Calculated properties

compound  symmetry  system  theory  remark  result
gas-phase reaction ReCp(CO)2(thf) → ReCp(CO)2 + THF  -  thf: tetrahydrofuran  a collision-limit estimate on CCSD(T)//PBE0-D3(BJ)  not checked against measurements  upper limit of log10 k∞ (k∞ in s⁻¹) at 200 °C 4.2; upper limit of log10 k∞ (k∞ in s⁻¹) at 300 °C 6.8; upper limit of log10 k∞ (k∞ in s⁻¹) at 400 °C 8.6
hexagonal boron nitride  -  erbium dopant on a boron site, atoms exchanged with reservoirs of the pure elements  r2SCAN+rVV10 with HSE06 band edges  not converged with the cell's size; the guest's 4f shell is frozen; not checked against measurements  E_form (EF at midgap) 3.26 eV; energetically most favorable charge state, Fermi level halfway between VBM and CBM 0.00 e
tetragonal (P42/nmc) HfO2 with Mn on 6.25% of the cation sites and compensating vacancies on 3.12% of the O sites  -  stress-free, one quasi-random Hf30Mn2O62 cell  r2SCAN+rVV10  this method missed its lab check; the tetragonal cell is distorted, and is tetragonal only on average  ΔE vs. Pca2_1 15.4 meV per formula unit
cubic zinc telluride (ZnTe)  F-43m  silicon dopant on a zinc site  G0W0 from r2SCAN + r2SCAN+rVV10 relaxation energies  a charge may not be stable; spin-orbit coupling matters here, and is left out; not converged with the cell's size; not checked against measurements  (0/2−) thermodynamic transition level above the valence band edge 2.46 eV
gas-phase dissociative ionization e⁻ + Ru(allyl)(CO) → Ru(CO) + allyl⁺ + 2 e⁻  -  -  CCSD(T)//ωB97X-D3(BJ)  not checked against measurements; some of this molecule's thresholds have a large triples correction  0 K thermochemical limit for the reaction 11.10 eV
protolysis reaction WCl5(g) + (CH3)2NNH2(g) → W(CH3N(CH3)NH)Cl4(g) + HCl(g)  -  -  transition-state theory with Eckart tunneling on ωB97M-V//ωB97X-D3(BJ)  this method missed its lab check on rates; overstated, as the saddle lies below the reactants; strong spin-orbit coupling is left out  log₁₀[k∞(100 °C)/(cm³ molec⁻¹ s⁻¹)] -11.1; log₁₀[k∞(200 °C)/(cm³ molec⁻¹ s⁻¹)] -12.0; log₁₀[k∞(300 °C)/(cm³ molec⁻¹ s⁻¹)] -12.6; log₁₀[k∞(400 °C)/(cm³ molec⁻¹ s⁻¹)] -12.9
gaseous Y(OMe)2  -  name: dimethoxoyttrium  ωB97M-V//ωB97X-D3(BJ)  not checked against measurements  ionisation energy (vertical) 5.48 eV; ionization energy (adiabatic) 5.41 eV; electron affinity at the fixed neutral geometry 0.72 eV; adiabatic electron affinity 0.80 eV; vertical photodetachment energy of the anion 0.81 eV
orthorhombic zirconium disilicide (ZrSi2)  Cmcm  glide by [001] on the (010) slip plane, glide-plane interlayer distance 1.54 Å, c the shortest and b the longest cell axis  RPBE on r2SCAN geometries  not checked against measurements  unstable stacking-fault energy, relaxed only along the normal 1973 mJ/m²
borosilicate glass with four B to 15 Si (modelled as Si30B8O72)  -  reaction B-O + H2O → B-OH + H-O of one molecule with one B-O bond, at one 1.36 Å bond picked as typical, with the attacked B bonded to 3 O, and the leaving O to 1 B and 1 Si at an angle of 150° to the bond, at the transition state  r2SCAN+rVV10  the glass is a bond-switching model  partial-Hessian imaginary frequency (remaining host atoms fixed) 1039 cm⁻¹; B(attacked)–O(leaving) distance 1.65 Å; B–O_mol distance at the attacked B 1.52 Å; distance of the transferred hydrogen atom from the molecule's oxygen atom 1.28 Å; separation between the departing oxygen and the hydrogen being transferred 1.17 Å
a-In–Ga–Zn–O with cation ratio In:Ga:Zn = 1:1:2  -  O atom (bonded to 1 Ga and 2 Zn; 2.48 Å from the defect) at interstitial H (charge -1; as H on metal; nearest metals Ga at 1.7 Å, In at 1.9 Å, Zn at 2.7 Å, In at 3.1 Å and Zn at 3.2 Å)  r²SCAN  not checked against measurements; a learned potential made the glass; usually not the lowest form at this charge; without the cell's charged background, about 0.2 eV higher per unit of positive charge; with the core hole its sign may differ  initial-state O 1s core-level binding energy shift relative to the O average in the defect-free film 0.05 eV; initial-state O 1s core-level binding energy shift relative to the same atom in the defect-free structure -0.12 eV
InSb  F-43m  N on Sb's site at the intrinsic stacking fault on (111), charge 0  PBEsol on rescaled r2SCAN geometries (VASP)  not checked against measurements; the reference site may not be converged  segregation energy at the site closest to the fault plane (negative = bound) 0.011 eV
amorphous InZnO_x (In/Zn = 1/1)  -  O atom (bonded to 4 Zn; 3.66 Å from the defect) at interstitial H (charge -1; as a hydroxyl; nearest metals Zn at 2.4 Å, Zn at 2.6 Å, Zn at 2.7 Å, Zn at 2.7 Å and Zn at 2.9 Å)  r²SCAN  such values missed their lab check; a learned potential made the glass; it may ionize in a larger cell; metals trap two of the electrons, and in HSE06 such forms are almost never as stable as charge +1; includes a lasting rearrangement of the glass  ¹⁷O quadrupolar coupling constant C_Q -1.66 MHz; electric field gradient asymmetry parameter 0.58
an isolated pair of neutral He and N atoms  -  lowest electronic state found, positive if the N end is positive  scalar-relativistic r2SCAN  -  permanent dipole moment (PDM) at R = 2 Å -0.17 D; permanent dipole moment (PDM) at R = 2.2 Å -0.10 D; permanent dipole moment (PDM) at R = 2.4 Å -0.06 D; permanent dipole moment (PDM) at R = 2.6 Å -0.03 D
O vacancy at the 180° domain wall on (100) in polar orthorhombic (Pca2₁) Hf0.5Zr0.5O2  -  tetragonal distortion pattern retained, polar layers in registry, alternating cation planes along [001], q = 0, defect at fractional coordinates (0.25, 0.75, 0.25) of the nonpolar parent, 3-coordinate O site, 51 Å² of wall per defect  PBEsol on r2SCAN+rVV10 geometries  not checked against measurements; the wall slides freely from some places; the fixed cell favours places midway through a step  defect–wall interaction energy, with attraction counted as positive 0.082 eV
T-phase (P42/nmc) HfO2 (112) film with 8 layers of metal ions and vacuum on both sides  -  indices referred to a 3.6 × 3.6 × 5.2 Å cell, in-plane lattice parameters optimized, as-cut areas used, clean surfaces  HSE06 on r2SCAN+rVV10 geometries  not checked against measurements; the film left that phase as it relaxed, and what it became depends on the search; the k-mesh can miss a band edge  mean IE of the two faces 7.72 eV; mean of the top- and bottom-surface EAs 2.28 eV; calculated energy gap (counting any surface states) 5.44 eV
trisilylamine adsorbed on bare Co(0001)  -  coverage 1.19 per nm², reacted: split into Si3NH8 (on Co) and H (on Co), 1 Si-H bond opened  r2SCAN+rVV10  this method missed its lab check; other products may be lower  reactive adsorption energy relative to the gas-phase molecule (negative = exothermic) -4.49 eV
amorphous InGaZnO4  -  O atom (bonded to 1 Ga and 2 Zn; 2.77 Å from the defect) at an O vacancy (charge 0; the missing O was bonded to 1 In and 3 Zn; nearest metals Zn at 1.7 Å, Zn at 1.9 Å, In at 2.0 Å, Zn at 2.5 Å and Ga at 3.5 Å)  HSE06 on r2SCAN geometries  such values missed their lab check; a learned potential made the glass; it may ionize in a larger cell  ¹⁷O quadrupolar coupling constant C_Q 4.92 MHz
NiAs-type PtSb  P63/mmc  cell and coordinates from the r²SCAN meta-GGA  LAK + Boltzmann transport with a constant mean free path  not checked against measurements  [ρ(B) − ρ(0)]/ρ(0) (orbital, B ⊥ J, mean of three axes, Bλ = 100 T nm) 1.8 %; [ρ(B) − ρ(0)]/ρ(0) (orbital, B ⊥ J, mean of three axes, Bλ = 1000 T nm) 39 %; longitudinal orbital MR (three-axis average, field × mean free path = 100 T nm) 0.57 %; longitudinal orbital MR (three-axis average, field × mean free path = 1000 T nm) 11 %
a-In–Ga–Zn–O with cation ratio In:Ga:Zn = 1:3:2  -  O atom (bonded to 2 Ga and 1 Zn; 3.01 Å from the defect) at interstitial H (charge +1; as a hydroxyl; nearest metals Ga at 2.5 Å, Zn at 2.6 Å, Zn at 2.6 Å, Zn at 2.7 Å and Zn at 2.7 Å)  HSE06 on r2SCAN geometries  such values missed their lab check; a learned potential made the glass  ¹⁷O quadrupolar coupling constant C_Q 4.96 MHz
the aqueous cleavage of the Ge-Ge bond of GeH2(GeH3)-GeH3 (a cluster model of germanium) by water (helped by HF)  -  3 further explicit waters, etchant at 1 mol/L, direct path with no adduct  r2SCAN-D4/SMD//B3LYP-D4  this method missed its lab check  free energy of the pre-reaction complex with respect to the isolated reactants at 25 °C 26.7 kJ mol⁻¹; Gibbs energy of the transition state relative to the separated reactants (Ge-O forms, Ge-Ge breaks and H transfer, 25 °C) 164.6 kJ/mol; G(product complex) − G(separated reactants) at 25 °C 43.3 kJ mol⁻¹
neutral Kr atom interacting with a neutral Nb atom in vacuum  -  lowest electronic state found, unrestricted calculation  scalar-relativistic r2SCAN  -  number of excess majority-spin electrons at a distance of 0.3 Å 3; number of excess majority-spin electrons at a distance of 0.35 Å 1; number of excess majority-spin electrons at a distance of 0.4 Å 1; number of excess majority-spin electrons at a distance of 0.45 Å 1; number of excess majority-spin electrons at a distance of 0.5 Å 3; number of excess majority-spin electrons at a distance of 0.6 Å 3
amorphous HfO2 on an amorphous InGaZnO4 substrate  -  O atom (bonded to 1 H at 0.97 Å, 1 Zn at 2.03 Å and 2 In at 2.12 to 2.33 Å; bonded to the added H; 5.4 Å into the amorphous InGaZnO4 from the interface) at Al on Ga's site with added H (charge +1; 6.1 Å into the amorphous InGaZnO4 from the interface) in a stack  HSE06  one small model of the interface  IAO partial charge on O in the ground state -0.85 e
cubic ruthenium aluminide (RuAl)  Pm-3m  pure shear stress on the (112) plane in the [11-1] direction  PBEsol  -  τ_true at shear strain γ = 1.4% 1.39 GPa; τ_true at shear strain γ = 3.5% 3.51 GPa; τ_true at shear strain γ = 7% 7.15 GPa; τ_true at shear strain γ = 10.5% 10.9 GPa; τ_true at shear strain γ = 14% 14.4 GPa; τ_true at shear strain γ = 17.5% 17.3 GPa
Ga-site-doped GaN (P63mc, [Ge]/([Ge]+[Ga]) = 6.25%, N_Ge = 2.7×10²¹ cm⁻³)  -  regularly spaced neutral dopants, constrained to the pristine r2SCAN cell, no SO coupling  HSE06 on r2SCAN geometries  not checked against measurements  Fermi velocity relative to that of the undoped band, corrected for supercell zone folding 1.05; Fermi-surface spectral weight of the unfolded band 90 %; relative Ge weight in the band's Fermi-surface states 8.7 %; host band weight on the substitution site before doping (at the Fermi surface) 2.1 %